As2S2Se [P2_1/c, monoclinic], sheet, 1 monolayer; rVV10; electron affinity: 3.81 eV